Simulation summary

## SnPbCd2SeTe3 (space group Pm, no. 6)
DFT (PBEsol) results
lowest optical phonon frequency at Γ (imaginary shown as negative): 26.32 cm⁻¹

## Hf2TiSeS5 (space group P1, no. 1)
HSE06+D3(BJ) results
mixing enthalpy with respect to R-3 Hf2TiSe6 and R-3 Hf2TiS6: 1.354 meV per atom

## Ba2InPO6 (space group Fm-3m, no. 225)
r2SCAN meta-GGA results
V/N: 12 Å³ per atom

## caesium bifluoride (CsHF2) (space group R-3m, no. 166)
SevenNet-l3i5 (machine-learned potential) results
lowest optical phonon frequency at Γ (imaginary shown as negative): 83.21 cm⁻¹